| crystal | space group | functional | E$_{form}$ [eV/atom] |
|---|---|---|---|
| tetragonal Mn$_2$Ti$_3$N$_5$ | P4/mmm | DFT-r2SCAN | -1.10 |
| monoclinic Sr$_3$NiO$_5$ | C2/c | r2SCAN+U | -2.38 |
| orthorhombic BeAl$_2$SnN$_4$ | Pmn2$_1$ | r2SCAN+rVV10 | -1.09 |
| La3Hf4N3 | P-3 | DFT-r2SCAN | -1.14 |
| orthorhombic Ag$_2$FeO$_4$ | Fddd | DFT-r2SCAN | -0.63 |
| NiSbP | Cc | DFT-r2SCAN | -0.16 |
| PrPtPb | F-43m | DFT-PBEsol | -0.73 |
| trigonal Ti$_2$OSe$_2$ | P$\bar{3}$m1 | r2SCAN+rVV10 | -1.85 |